DFT-HSE06 gives a C vacancy complexed with a P dopant on a Si site in 3C-silicon carbide (in its lowest form at each charge) (remark: not checked against measurements) a change in defect formation energy at -1.5% volumetric strain under hydrostatic deformation, charge state 0 of -56 meV, a change in defect formation energy at +1.5% volumetric strain under hydrostatic deformation, charge state 0 of 43 meV, a strain-induced change in formation energy of the defect in charge state 0, most favourable orientation, (001) biaxial strain of -2% of -346 meV, a strain-induced change in formation energy of the defect in charge state 0, most favourable orientation, (001) biaxial strain of +2% of -58 meV, a change in defect formation energy at -1% strain under uniaxial stress along [110] for charge state 0, most favorable orientation of -204 meV and a change in defect formation energy at +1% strain under uniaxial stress along [110] for charge state 0, most favorable orientation of -71 meV.
DFT-HSE06 predicts that Mn at an interstitial site in Si (silicon) (in its lowest form at each charge) has a change in defect formation energy at -1.5% volumetric strain under hydrostatic deformation, charge state 0 of 33 meV, a change in defect formation energy at +1.5% volumetric strain under hydrostatic deformation, charge state 0 of -32 meV, a strain-induced change in formation energy of the defect in charge state 0, most favourable orientation, (001) biaxial strain of -2% of 3 meV, a change in defect formation energy at -1% strain under uniaxial stress along [110] for charge state 0, most favorable orientation of 2 meV and a change in defect formation energy at +1% strain under uniaxial stress along [110] for charge state 0, most favorable orientation of -31 meV.
DFT-HSE06 predicts that an oxygen divacancy in o-hafnium dioxide (Pca2_1, no. 29) (in its lowest form at each charge) (remark: not checked against measurements) has a formation enthalpy change ΔH_f of the defect (q = -4, E_F = E_VBM) at -1.5% hydrostatic volumetric strain of 111 meV, a formation enthalpy change ΔH_f of the defect (q = -4, E_F = E_VBM) at +1.5% hydrostatic volumetric strain of -105 meV, a formation enthalpy change of the defect in charge state -4 with -2% equibiaxial strain in the (001) plane, Fermi energy at the valence-band edge of -180 meV, a formation enthalpy change of the defect in charge state -4 with +2% equibiaxial strain in the (001) plane, Fermi energy at the valence-band edge of -76 meV, a ΔE^f (q = -4, E_F = E_v, σ ∥ [100], ε = -1%) of -132 meV and a ΔE^f (q = -4, E_F = E_v, σ ∥ [100], ε = +1%) of 109 meV.